Simulation summary

| compound | symmetry | functional | result |
|---|---|---|---|
| trigonal hafnium molybdate | P-31c, No. 163 | r²SCAN+rVV10 shifted to the HSE06 gap | direct absorption edge (α = 1 μm⁻¹) 4.77 eV; computed absorption onset relative to the band gap 0.10 eV; direct absorption edge (α = 10 μm⁻¹) 5.11 eV; α at 589 nm (direct transitions only) 0.00 per μm; ideal solar cell efficiency for a 0.5 μm thick absorber with direct absorption only 0.0 % |
| Sr2AlUO6 | Fm-3m | HSE06 hybrid DFT | computed smallest direct gap 4.23 eV |